Q: What does rev-vdW-DF2 give for an ordered monolayer of the phosphonic acid C4H11O3P (R-PO(OH)2 → RPO3* + H2, R = butyl) on clean ruthenium (0001) surface (packing density 3.97 molecules/nm², 1 per supercell) (remark: not checked against measurements)?
A: The reaction energy per molecule (from the uncoated surface and the gas, negative if favourable) is -2.23 eV, the reaction energy per area (from the uncoated surface and the gas, negative if favourable) is -8.8 eV/nm² and the work function of the uncoated surface is 5.35 eV.

Task: estimate the rev-vdW-DF2 result for an ordered monolayer of the alkyne C8H6 (R-C≡CH → RCC* + ½ H2, R = phenyl) on clean copper (111) surface (packing density 4.55 molecules/nm², 2 per supercell) (remark: not checked against measurements).
Answer: reaction energy per molecule (from the uncoated surface and the gas, negative if favourable) -1.05 eV, reaction energy per area (from the uncoated surface and the gas, negative if favourable) -4.8 eV/nm² and work function of the uncoated surface 5.07 eV

Q: What does rev-vdW-DF2 give for an ordered monolayer of the thiol C6H6S (R-SH → RS* + H*, R = phenyl, H* on a surface anion) on bare m-HfO2(001) surface (packing density 3.79 molecules/nm², 2 per supercell) (remark: not checked against measurements)?
A: The reaction energy per molecule (from the uncoated surface and the gas, negative if favourable) is -1.67 eV and the reaction energy per area (from the uncoated surface and the gas, negative if favourable) is -6.3 eV/nm².

Task: estimate the optB88-vdW on rev-vdW-DF2 geometries result for an ordered monolayer of the alcohol C4H10O (R-OH → RO* + H*, R = butyl, H* on a surface anion) on adsorbate-free Cu2O(111) (packing density 4.84 molecules/nm², 3 per supercell) (remark: not checked against measurements; a non-stoichiometric surface may be more stable; not every molecule is bonded to the surface; protons moved, so the layer isn't quite the equation's product; includes a rearrangement of the surface).
Answer: reaction energy per molecule (from the uncoated surface and the gas, negative if favourable) -1.46 eV

Q: What does r2SCAN+rVV10 on rev-vdW-DF2 geometries give for an ordered monolayer of the thiol C12H26S (R-SH → RS* + ½ H2, R = dodecyl) on clean molybdenum (110) surface (packing density 4.77 molecules/nm², 1 per supercell) (remark: not checked against measurements)?
A: The reaction energy per molecule (from the uncoated surface and the gas, negative if favourable) is -3.60 eV and the work function of the uncoated surface is 4.76 eV.

Task: estimate the rev-vdW-DF2 result for an ordered monolayer of the aminosilane C12H29NSi (O-H* + R-SiMe2(NMe2) → O-SiMe2R* + HNMe2, R = octyl) on α-quartz SiO2(0001) with 9.7 geminal silanols per nm² (3.25 molecules per nm², 2 per cell) (remark: not checked against measurements).
Answer: reaction energy per molecule (from the uncoated surface and the gas, negative if favourable) -0.67 eV and reaction energy per area (from the uncoated surface and the gas, negative if favourable) -2.2 eV/nm²

Q: What does r2SCAN+rVV10 on rev-vdW-DF2 geometries give for an ordered monolayer of the sulfonic acid C8H18O3S (R-SO3H → RSO3* + ½ H2, R = octyl) on clean cobalt (0001) surface (packing density 4.76 molecules/nm², 1 per supercell) (remark: not checked against measurements)?
A: The reaction energy per molecule (from the uncoated surface and the gas, negative if favourable) is -2.02 eV and the work function of the uncoated surface is 5.11 eV.

Task: estimate the r2SCAN+rVV10 on rev-vdW-DF2 geometries result for an ordered monolayer of the phosphonic acid C8H19O3P (R-PO(OH)2 → RPO3H* + H*, R = octyl, H* on a surface anion) on bare wurtzite ZnO(10-10) (packing density 2.98 molecules/nm², 1 per supercell) (remark: not checked against measurements).
Answer: reaction energy per molecule (from the uncoated surface and the gas, negative if favourable) -4.05 eV

Task: estimate the r2SCAN+rVV10 on rev-vdW-DF2 geometries result for an ordered monolayer of the phosphonic acid C4H11O3P (R-PO(OH)2 → RPO3H* + H*, R = butyl, H* on a surface anion) on pristine (101) face of TiO2 in the anatase structure (packing density 2.58 molecules/nm², 1 per supercell) (remark: not checked against measurements).
Answer: reaction energy per molecule (from the uncoated surface and the gas, negative if favourable) -2.82 eV

Q: What does optB88-vdW on rev-vdW-DF2 geometries give for an ordered monolayer of the phosphonic acid C12H24F3O3P (R-PO(OH)2 → RPO3H* + ½ H2, R = 12,12,12-trifluorododecyl) on clean tungsten (110) surface (packing density 4.72 molecules/nm², 1 per supercell) (remark: not checked against measurements)?
A: The reaction energy per molecule (from the uncoated surface and the gas, negative if favourable) is -4.34 eV.

Q: What does rev-vdW-DF2 give for an ordered monolayer of the sulfonic acid C8H18O3S (R-SO3H → RSO3* + H*, R = octyl, H* on a surface anion) on bare α-Al2O3(0001) (2.56 molecules per nm², 1 per cell) (remark: not checked against measurements)?
A: The reaction energy per molecule (from the uncoated surface and the gas, negative if favourable) is -3.39 eV and the reaction energy per area (from the uncoated surface and the gas, negative if favourable) is -8.7 eV/nm².

Task: estimate the rev-vdW-DF2 result for an ordered monolayer of the alcohol C18H38O (R-OH → RO* + H*, R = octadecyl, H* on a surface anion) on bare m-WO3(001) surface (packing density 3.69 molecules/nm², 2 per supercell) (remark: not checked against measurements; protons moved, so the layer isn't quite the equation's product).
Answer: reaction energy per molecule (from the uncoated surface and the gas, negative if favourable) -2.66 eV and reaction energy per area (from the uncoated surface and the gas, negative if favourable) -9.8 eV/nm²

Q: What does BEEF-vdW on rev-vdW-DF2 geometries give for an ordered monolayer of the thiol C2H6S (R-SH → RS* + ½ H2, R = ethyl) on clean nickel (111) surface (packing density 4.81 molecules/nm², 1 per supercell) (remark: not checked against measurements)?
A: The reaction energy per molecule (from the uncoated surface and the gas, negative if favourable) is -1.21 eV and the work function of the uncoated surface is 5.28 eV.

Q: What does r2SCAN+rVV10 on rev-vdW-DF2 geometries give for an ordered monolayer of the phosphonic acid C10H6F17O3P (R-PO(OH)2 → RPO3H* + ½ H2, R = 1H,1H,2H,2H-perfluorodecyl) on adsorbate-free TiN(100) (packing density 3.2 molecules/nm², 2 per supercell) (remark: not checked against measurements)?
A: The reaction energy per molecule (from the uncoated surface and the gas, negative if favourable) is -4.14 eV and the work function of the uncoated surface is 2.79 eV.

Task: estimate the BEEF-vdW on rev-vdW-DF2 geometries result for an ordered monolayer of the thiol C12H10S (R-SH → RS* + ½ H2, R = biphenyl-4-yl) on clean gold (111) surface (packing density 4.58 molecules/nm², 2 per supercell) (remark: not checked against measurements; without the metal adatoms that real thiolates bind; without the herringbone reconstruction).
Answer: reaction energy per molecule (from the uncoated surface and the gas, negative if favourable) -0.29 eV

Q: What does BEEF-vdW on rev-vdW-DF2 geometries give for an ordered monolayer of the phosphonic acid C4H11O3P (R-PO(OH)2 → RPO3H* + ½ H2, R = butyl) on bare Ag(111) (4.63 molecules per nm², 1 per cell) (remark: not checked against measurements)?
A: The reaction energy per molecule (from the uncoated surface and the gas, negative if favourable) is -0.81 eV and the work function of the uncoated surface is 4.64 eV.

Task: estimate the optB88-vdW on rev-vdW-DF2 geometries result for an ordered monolayer of the thiol C8H18S (R-SH → RS* + ½ H2, R = octyl) on bare Ta(110) (3.72 molecules per nm², 2 per cell) (remark: not checked against measurements).
Answer: reaction energy per molecule (from the uncoated surface and the gas, negative if favourable) -3.55 eV

Task: estimate the rev-vdW-DF2 result for an ordered monolayer of the phosphonic acid C4H11O3P (R-PO(OH)2 → RPO3H* + H*, R = butyl, H* on a surface anion) on bare m-ZrO2(-111) surface (packing density 4.51 molecules/nm², 2 per supercell) (remark: not checked against measurements; a proton has passed between the heads, so the equation gives their average form).
Answer: reaction energy per molecule (from the uncoated surface and the gas, negative if favourable) -2.85 eV and reaction energy per area (from the uncoated surface and the gas, negative if favourable) -12.8 eV/nm²

Q: What does optB88-vdW on rev-vdW-DF2 geometries give for an ordered monolayer of the silanetriol C12H28O3Si (O-H* + R-Si(OH)3 → O-Si(OH)2R* + H2O, R = dodecyl) on 4H-SiC(0001), with one OH on each top Si atom (packing density 3.49 molecules/nm², 2 per supercell) (remark: not checked against measurements; on the hexagonally stacked one of this polytype's two terraces; the silanes aren't cross-linked)?
A: The reaction energy per molecule (from the uncoated surface and the gas, negative if favourable) is -1.80 eV.